DFT results

Task: estimate the DFT-r2SCAN result for Ni (Fm-3m).
Answer: width of the hyperbolic range of photon energy 0.00 eV, chroma C* 3, lightness L* 87, redness a* -2, yellowness b* -2 and least plasma energy over polarisations 7.80 eV

Q: What does DFT-HSE06 give for SrGa2As2O7 (R32, rhombohedral)?
A: The net moment is 0.00 μB per atom.

Task: estimate the DFT-r2SCAN result for half-Heusler ZrPtSn.
Answer: shear modulus 70 GPa and Young's modulus 182 GPa

Q: What does a photodiode's simulation (drift-diffusion, with HSE06's gap and AMSET on r²SCAN's bands) give for Cu3HgI3 (C2/m)?
A: The photodiode bandwidth is 2.74 GHz, the bandwidth-efficiency product is 2.74 GHz, the saturation current density is 103.3 A/cm² and the quantum efficiency at 355 nm is 100 %.

Task: estimate the DFT-r2SCAN result for CuHgS2 (I-42d, tetragonal).
Answer: energy of formation -0.21 eV per atom

Task: estimate the DFT-r2SCAN result for ScPd (Fm-3m).
Answer: net moment 0.00 μB per atom

Q: What does DFT-r2SCAN give for La4Cu2F (I4/mmm)?
A: The volume is 26.4 Å³ per atom.

Q: What does a fit to the RPA's screening (on r²SCAN's bands) give for Ag2HgSiSeS3 (Cm, monoclinic)?
A: The inverse range of the screening is 1.24 Å⁻¹.

Task: estimate the DFT-r2SCAN result for Y2CuS (Cmcm, orthorhombic).
Answer: product of λ and the phonons' mean square energy in r2SCAN, with any correction for spin-orbit coupling 101 meV² and logarithmic mean energy of the phonons that couple in r2SCAN, with any correction for spin-orbit coupling 13.8 meV

Q: What does DFT-HSE06 give for Al8SbAs7 (F-43m)?
A: The energy of formation is -0.56 eV per atom.

Q: What does DFT-r2SCAN give for MgNi4As2 (P4_2/mnm, tetragonal)?
A: The density is 7.30 g/cm³, the energy above competing phases is 11 meV/atom, the cohesive energy is 4.05 eV/atom and the states at Fermi level is 0.50 per eV per atom.

Q: What does r²SCAN+rVV10 give for RhAsS (P2_13, cubic)?
A: The energy of formation is -0.76 eV per atom.

Task: estimate the DFT-r2SCAN result for YMgCo2Ni2 (Imm2, orthorhombic).
Answer: shear modulus 49 GPa and Young's modulus 129 GPa

Q: What does DFT-r2SCAN give for a (2 0 -1)-oriented surface of K4ThO4 (C2/m, monoclinic)?
A: The surface energy is 0.27 J/m².

Task: estimate the r²SCAN+U result for fingerite (Cu11V6O26) (remark: with a line 83% as strong at 700 cm⁻¹).
Answer: frequency of the strongest infrared line 670 cm⁻¹

Q: What does r²SCAN with the coupling to phonons give for Nb3AlC2 (P6_3/mmc, hexagonal)?
A: The Sommerfeld coefficient γ in r2SCAN, with any correction for spin-orbit coupling is 5.11 mJ/(mol K²).